Calculated properties

SrIrGa3 [I4mm]
functional: HSE06 hybrid DFT
formation energy from the elements: -0.54 eV per atom

Li2TlGaTe4 [I-4], -2% uniaxial strain along [001]
functional: DFT (PBEsol)
remark: without LO-TO splitting
highest-frequency Γ mode without LO–TO splitting: 340 cm⁻¹

NbRh3Al2 [P4/mmm]
functional: r2SCAN meta-GGA
lowest ω$_{opt}$(Γ) (< 0 if imaginary): 113.0 cm⁻¹

SnGe4 [R3m]
functional: GFN1-xTB (tight binding)
remark: without LO-TO splitting
highest-frequency Γ mode without LO–TO splitting: 247 cm⁻¹

Mn$_{4}$Pd$_{3}$Fe [P4/mmm]
functional: DFT (PBEsol)
C$_{13}$: 145.1 GPa
C$_{33}$: 225.2 GPa
C$_{44}$: 104.9 GPa
maximum atom-resolved spin moment: 3.889 Bohr magnetons
Voigt-Reuss-Hill Poisson ratio ν$_{VRH}$: 0.305
longitudinal wave velocity of the polycrystalline aggregate: 5.311 km s⁻¹

NaIBr$_{6}$ [R$\bar{3}$]
functional: PET-MAD-S 1.6+D3(BJ) (machine-learned potential)
G$_{VRH}$: 7.70 GPa
VRH Young's modulus: 20.05 GPa
C$_{11}$: 28.59 GPa
C$_{12}$: 10.31 GPa
C$_{13}$: 11.45 GPa
C$_{33}$: 28.10 GPa

ZnGa2SnN4 [Pmm2]
functional: r2SCAN meta-GGA
remark: doubtful: the gap is so narrow that the bands may be inverted
m$_{h}$* (harmonic average over directions): 0.821 m0

YPdGa$_{6}$ [P4/mmm]
functional: optPBE-vdW
formation energy from the elements: -0.39 eV per atom

Ir2ZnGa [P4/mmm]
functional: HISS+SOC
mean density of states in a window of roughly ±0.2 eV centred on E$_{F}$: 0.173 states/eV per atom
average electron speed at the Fermi level: 11.15 10⁵ m/s

FePt$_{3}$ [P4/mmm]
functional: DFT-LDA
mean density of states in a window of roughly ±0.4 eV centred on E$_{F}$: 0.956 states/eV per atom
maximum atom-resolved spin moment: 3.165 Bohr magnetons
measured: FePt3 (Pm-3m): ordered moment 3.3 μB (for Fe)

Ca2MoSeO8 [I-4]
functional: HSE06+BSE
binding energy of the lowest zero-momentum exciton: 1.968 eV
E$_{X}$ (lowest bright state): 4.125 eV
BSE refractive index at 589 nm: 2.002

Ga$_{2}$Al$_{4}$N$_{3}$As$_{3}$ [Pmm2]
functional: HSE06 hybrid DFT
remark: doubtful
calculated E$_{g}$^dir: 0.361 eV